* amorphous InGaZnO4 (cooled at 3 K/ps), O atom (bonded to 1 In and 2 Ga at 1.86 to 2.20 Å), defect-free, quenched sample 7: LAK on r²SCAN geometries (remark: such values missed their lab check; a learned potential made the glass) electric quadrupole coupling constant C_Q of the O-17 nucleus 5.42 MHz